rev-vdW-DF2 run on Ni in place of one Ti atom 4.5 Å below the Ti(0001) surface (remark: magnetic, but relaxed without spin) finished: Ni height above the topmost atoms of the clean surface = -4.55 Å, Ni off-centering distance = 0.03 Å, nearest-neighbor Ni–Ti distance = 2.72 Å, Bader charge on Ni = -1.55 e, maximum atomic displacement d_max in the host = 0.28 Å
LAK on r²SCAN geometries run on amorphous In-Ga-Zn oxide (In:Ga:Zn = 5:1:6), O atom (bonded to 3 In and 1 Zn at 2.12 to 2.20 Å), defect-free, quenched sample 5 (remark: such values missed their lab check; a learned potential made the glass) finished: ¹⁷O quadrupole coupling constant (C_Q) = 3.88 MHz
harmonic transition-state theory on r²SCAN+rVV10//rev-vdW-DF2 run on CCHNH2* → CCHNH* + H* on Co/Si-terminated CoSi2(110) (remark: the same calculation in rev-vdW-DF2 missed its lab check on barriers) finished: log10 kf(200 °C) in s⁻¹ = 3.1, log10 kf(300 °C) in s⁻¹ = 4.6, log10 kf(400 °C) in s⁻¹ = 5.6, log10(k_rev/s⁻¹) at 300 °C, per site at unit coverages = 0.6
r²SCAN+rVV10 run on Ir(111)-(2×2)-O (0.25 ML O in fcc hollows) with 15.7 F per nm² adsorbed, surface area of 1.02 nm² per cell (remark: a rebuilt layer, which a real surface needn't reach) finished: broken back-bond count per simulation cell = 23
ωB97M-V//ωB97X-D3(BJ) run on gas-phase dissociative electron attachment e⁻ + LaCl3(PMe3) → LaCl2(PMe3) + Cl⁻ (remark: not checked against measurements) finished: thermochemical threshold at 0 K = 2.11 eV
r²SCAN+rVV10 run on α-cristobalite SiO2(101) with 4.9 single silanols per nm², band of the Si-O stretch of OH bonded to Si (mixed with the motion of the slab's own bonds; 2 modes per cell) at the reacting site before the step O-HfBr3* + NH3 → O-HfBr2(NH2)* + HBr (earlier: HfBr4 binds at O-H and loses Br as HBr), 1.6 nm² cell (remark: such values missed their lab check in r2SCAN+rVV10) finished: intensity-weighted average harmonic wavenumber = 979 cm-1, harmonic band position after H → D exchange = 955 cm-1
r²SCAN ΔSCF on r²SCAN+rVV10 geometries run on fluorinated monoclinic HfO2(001) with 7.6 × 10¹⁴ bridging F atoms/cm², O atom (bonded to H and O, and to Hf of the surface; donating an H bond to F, donating an H bond to O; one of 2 alike) of intact adsorbed H2O2, areal coverage of 0.95 per square nanometer (remark: its lab check passed, but had no case like this; one of several forms of this termination; the surface is metastable, as it has a lower form; less sure, as electrons probably drifted into a level that the hole pulls down) finished: O 1s BE (vs. E_vac of the adsorbate-free surface, one-point calibration to experiment) = 540.36 eV, binding energy offset of the oxygen 1s photoemission peak from the substrate's own peak = 3.92 eV, O 1s XPS shift due to final-state effects, measured from the substrate's own peak = 1.41 eV
optB88-vdW//rev-vdW-DF2 run on bond-breaking step Mo(CH2CHCHCH2)3* → Mo(CH2CHCHCH2)2(CH2CHCCH2)* + hydrogen adatom on molybdenum (110) with a preadsorbed CO density of 9.1 nm⁻², in-plane cell area 1.75 nm² (remark: the same calculation in rev-vdW-DF2 missed its lab check on clean surfaces' barriers; it binds differently on the clean surface) finished: transition-state energy relative to that on the clean surface, both referenced to the gas phase = 5.40 eV
HSE06 on r²SCAN geometries run on cadmium telluride (CdTe) (space group #216), Na interstitial at the Te-core 30° Shockley partial dislocation, b = (1/6)⟨112⟩, line along ⟨110⟩, gliding on (111), most stable core structure found, 18.5 Å of dislocation line per defect (remark: not checked against measurements) finished: thermodynamically stable defect charge state at the core, EF at 57% of the band gap above the VBM = 1 e, equilibrium charge state q in the bulk for EF = E_VBM + 57% of Eg = 1 e
LAK on r²SCAN geometries run on amorphous Ga2O3, O atom (bonded to 3 Ga at 1.85 to 2.01 Å), quenched, defect-free, sample ID 8 (remark: such values missed their lab check; a learned potential made the glass) finished: ¹⁷O quadrupole coupling constant (C_Q) = 5.25 MHz
RPBE//rev-vdW-DF2 run on the reaction Rh(acac)(cod)* → Rh(cod)* + acac* on Rh(211) precovered with 5.6 Al per nm², 1.78 nm² cell, acac: acetylacetonate, cod: 1,5-cyclooctadiene (remark: no saddle was found on the path) finished: apparent activation energy along the proposed path, relative to the reactant in the gas phase = -0.39 eV
ωB97M-V/C-PCM//B3LYP-D4 run on Si–Si bond rupture in aqueous medium with F⁻ as the etching species (silicon represented by the cluster SiH(SiH3)2–SiH3), plus 4 explicit H2O, etchant conc. 1 M, proceeding associatively (remark: this method missed its lab check) finished: ΔG of the product complex vs. separated reactants (25 °C) = -23.8 kJ mol⁻¹
PBEsol on rescaled r²SCAN geometries run on ScAl (space group #221), freestanding 1.07 nm thick membrane with (111) surface orientation, made, 11-atomic-layer slab, Al termination on both surfaces, 300 K, current ∥ [10-1] (remark: not checked against measurements) finished: width-normalized ballistic conductance at ΔEF = -0.2 eV = 3.84 G₀/nm, width-normalized ballistic conductance at ΔEF = -0.1 eV = 3.81 G₀/nm, width-normalized ballistic conductance at ΔEF = +0.1 eV = 3.90 G₀/nm, width-normalized ballistic conductance at ΔEF = +0.2 eV = 1.81 G₀/nm
TASK on r²SCAN geometries run on Be-substituted AlAs (F-43m, Al-site dopant fraction 6.25%, dopant concentration 1.4×10²¹ cm⁻³), periodic dopants in charge state q = 0, undoped lattice parameters from r2SCAN, w/o SOC (remark: not checked against measurements) finished: free holes per dopant = 1
rev-vdW-DF2 with HSE06 band edges run on ferroelectric lithium niobate, niobium-site gold (Au_Nb), Δμi = 0 for all elements, relative to the elemental phases (remark: not checked against measurements) finished: formation energy with the Fermi level at midgap = 11.02 eV, stable charge state q at midgap EF = 0.00 e
harmonic transition-state theory on RPBE//rev-vdW-DF2 run on Hf(NH)Br4* fragmentation step giving HfBr4* + NH* on a HfN(100) slab with an Hf/N mixed termination (remark: the saddle has no imaginary mode on a rigid slab; the barrier may be too low, as DFT didn't follow the whole path) finished: log10 kf(200 °C) in s⁻¹ = -9.9, log10 kf(300 °C) in s⁻¹ = -6.0, log10 kf(400 °C) in s⁻¹ = -3.3, log10(k_rev/s⁻¹) at 300 °C, per site at unit coverages = 2.7